First-principles data

monoclinic CsAuTe2Se (space group C2/c, #15) / vdW-DF-cx (remark: doubtful: it includes the strain energy of another functional's geometry) / formation energy -0.4 eV per atom
monoclinic Ti3WAl4 (space group C2, #5) / HSE06 (remark: doubtful: it includes the strain energy of another functional's geometry) / formation energy -0.3 eV per atom
Ni6Zn2N (space group P4/mmm) / HSE06 / formation energy -0.1 eV per atom
trigonal Ga3AlN3P (space group P3m1, #156) / r²SCAN / formation energy -0.6 eV per atom